Simulation summary

quartz (silicon(IV) oxide) (space group P3_221), complex formed by substitutional magnesium on the silicon site and substitutional tin on the silicon site (Mg_Si–Sn_Si), total spin moment of 1 μB in the +1 charge state and 0 μB in the 0 charge state | HSE (remark: it has rearranged away from the named sites; the same atoms are lower as another defect; such energies were too low in their lab check) | classical (Franck-Condon) emission energy for radiative electron capture at charge +1: 4.29 eV | vertical hole photoionization energy of the defect in charge state +1: 3.54 eV
monoclinic hafnium(IV) oxide (space group P2_1/c), boron at an interstitial site (B_i), N↑ − N↓ equivalent to 1 μB at q = -2 and 0 μB at q = -3, higher-lying local minimum at q = -3 | DD-r2SCAN (remark: one charge is never the lowest (negative U); such values missed their lab check) | classical (Franck-Condon) emission energy for radiative electron capture at charge -2: 0.18 eV | vertical defect-to-conduction-band transition energy, initial charge -3: 2.26 eV
β-trisilicon tetranitride, substitutional sulfur on the nitrogen site (S_N), N sublattice position coordinated by 3 Si atoms, mean separation 1.74 Å, total spin magnetization 0 μB (charge state -1), 1 μB (charge state -2), metastable state of the -1 defect | HISS (remark: it has rearranged away from the named sites; one charge is never the lowest (negative U); such values missed their lab check) | classical (Franck-Condon) emission energy for radiative electron capture at charge -1: 0.28 eV | vertical defect-to-conduction-band transition energy, initial charge -2: 2.88 eV | E_em^vert (h⁺ capture, initial q = -2): 3.75 eV | vertical hole photoionization energy of the defect in charge state -1: 6.35 eV
elemental silicon-I, nitrogen at an interstitial site (N_i), N↑ − N↓ equivalent to 1 μB at q = 0 and 0 μB at q = -1, higher-lying local minimum at q = 0 | r²SCAN (remark: such energies were too low in their lab check) | classical (Franck-Condon) emission energy for radiative electron capture at charge 0: 0.51 eV | vertical defect-to-conduction-band transition energy, initial charge -1: 0.71 eV | E_em^vert (h⁺ capture, initial q = -1): 0.06 eV | vertical hole photoionization energy of the defect in charge state 0: 0.26 eV
wurtzite gallium mononitride, substitutional cobalt on the gallium site (Co_Ga), total spin moment of 5 μB in the +1 charge state and 4 μB in the 0 charge state | r²SCAN (remark: such energies were too low in their lab check) | classical (Franck-Condon) emission energy for radiative electron capture at charge +1: 1.87 eV | vertical hole photoionization energy of the defect in charge state +1: 0.50 eV
4H-SiC (space group P63mc), interstitial Ti, net spin 3 μB at charge +1 and 2 μB at charge 0 | DD-r2SCAN (remark: the spin is unsure; such values missed their lab check) | classical (Franck-Condon) emission energy for radiative electron capture at charge +1: 0.24 eV | vertical defect-to-conduction-band transition energy, initial charge 0: 0.81 eV | E_em^vert (h⁺ capture, initial q = 0): 2.70 eV | vertical hole photoionization energy of the defect in charge state +1: 3.26 eV